[r²SCAN] Bi at the Cu(111)/Al-terminated wurtzite AlN(0001) coincidence interface, most energetically favourable site, 1 impurity atom per 0.72 nm², cell matching 13:9, misorientation 13.9°, strain on AlN -2.2%/-2.2% (remark: an idealized interface, with no sites tried inside the AlN): solute-to-nearest-Cu distance for the Bi solute = 2.66 Å, solute-to-nearest-Al distance for the Bi solute = 2.72 Å, solute-to-nearest-N distance for the Bi solute = 3.48 Å, Bader charge of the Bi solute = -0.21 e, Voronoi polyhedral volume of the Bi solute atom = 15.4 Å^3
[r2SCAN with half a core hole] amorphous indium gallium zinc oxide with an atomic ratio of In:Ga:Zn = 4:1:1, O atom (neighbours In at 2.03 Å (which has 5 O), In at 2.12 Å (5 O), In at 2.17 Å (5 O); 2.7 Å from the defect) at an O vacancy (charge 0; the missing O was bonded to 3 In; nearest metals In at 1.7 Å, In at 2.1 Å, In at 2.5 Å, In at 3.1 Å and In at 3.1 Å), 1 eV broadening, energies calibrated against the measured ZnO peak (remark: not checked against measurements; a learned potential made the glass; it may ionize in a larger cell): peak absorption cross section at the oxygen K edge (1st peak out of 4) = 1.05 Mb, absolute height of the 2nd of 4 peaks in the oxygen K-edge absorption spectrum = 0.78 Mb, oxygen K-edge X-ray absorption cross section at peak 3 of 4 = 0.98 Mb, σ_peak (O K-edge, peak 4 of 4) = 0.55 Mb
[HISS] monoclinic HfO2 [P21/c], substitutional Sr on the Hf site complexed with an O vacancy, O site type: 3 × Hf at mean 2.08 Å, spin polarization 0 μB at q = +2 and 1 μB at q = +1, metastable minimum used for q = +2 (remark: may be a broken-symmetry spin state; one charge is never the lowest (negative U); the host itself traps this carrier about as well; this method missed its lab check): charge-state transition level (1+/2+) referenced to the VBM = 0.77 eV, charge-state transition level (1+/2+) under the CBM = 5.81 eV
[r²SCAN] HfB2 [P6/mmm], F migration by the interstitial mechanism, at the highest saddle for diffusion in three dimensions, F next to 2 B: F Bader charge = -1.04 e, V_Bader(F) = 7.4 Å^3
[rev-vdW-DF2 + harmonic transition-state theory] inward diffusion of O at the Mo/Si-terminated tetragonal MoSi2(110) surface, 1.9 O atoms/nm², from the lowest-energy site within 2.15 Å below the surface to the lowest-energy site at a depth of 2.15–4.3 Å (remark: not checked against measurements; a host atom moved far off its site): log10 k (k in s⁻¹) at 200 °C = -13.4, log10 k (k in s⁻¹) at 300 °C = -8.8, log10 k (k in s⁻¹) at 400 °C = -5.6
[LAK on r2SCAN geometries] amorphous indium gallium zinc oxide with an atomic ratio of In:Ga:Zn = 3:1:1, O atom (bonded to 3 In and 1 Ga at 2.05 to 2.32 Å), defect-free, melt-quenched sample 5 (remark: such values missed their lab check; a learned potential made the glass; the sign means little, as η is near 1): ¹⁷O quadrupolar coupling constant C_Q = 2.56 MHz
[RPBE] cluster of 6 Re atoms on the clean W termination of WC(0001), adsorption only, no surface reaction (remark: the same calculation in r2SCAN+rVV10 missed its lab check): ΔE(upright or heaped − flat-lying) = 1.28 eV
[HSE] cubic Y2O3 [Ia-3], substitutional Ni on the Y site, charge -2, spin 1/2, on the Y site with 6 O at a mean 2.28 Å, about C1 symmetry, nucleus: O with 1 Ni at 2.06 Å and 3 Y at 2.22 to 2.29 Å, 2.06 Å from the atom with the most spin: p-orbital spin population in the atom's PAW sphere = 0.014 electrons
[HSE] free-standing GaS monolayer with an Pd adatom (remark: the same atoms are lower as another defect; such values missed their lab check): charge-state transition level (1-/0) referenced to the VBM = 2.91 eV, charge-state transition level (1-/0) under the CBM = 0.33 eV, ε(0/-1) − E_vac = -3.86 eV
[HSE] GaN, substitutional Cd on the Ga site complexed with substitutional Mg on the Ga site, charge 0, spin 1, about Cs symmetry, nucleus: N with 3 Ga at 1.95 to 1.96 Å and 1 Cd at 2.21 Å, 3.61 Å from the atom with the most spin: ¹⁴N HFC principal value Aii (lowest in magnitude) = -2.73 MHz, principal component of A(¹⁴N) with the second-largest magnitude = -3.65 MHz, A(¹⁴N) principal value (largest in magnitude) = 30.9 MHz, core-polarization contribution to the ¹⁴N isotropic hyperfine coupling constant = -12.1 MHz
[PBE0-D3(BJ)//ωB97X-D3(BJ)] reactant complex (RC) for ZrF4 + (CH3)3CNH2 → Zr((CH3)3CNH)F3 + HF (protolysis, gas phase), total electron spin 0 (remark: not checked against measurements): enthalpy relative to the separated reactants at 298 K = -101.4 kJ mol⁻¹
[r2SCAN-D4/SMD//B3LYP-D4] the aqueous oxidation of the Ge-Ge bond of GeH2(GeH3)-GeH3 (a cluster model of germanium) by Br2, 3 further explicit waters, etchant at 1 mol/L, one-step oxidation (remark: this method missed its lab check; ωB97M-V's barriers for Ge and SiGe are far above those from measured etch rates): ΔG‡(25 °C, largest rise from reactants or any earlier minimum) = 61.6 kJ mol⁻¹, log10(k_Eyring/s⁻¹) per bond at 25 °C with 1 mol/L etchant = 2.0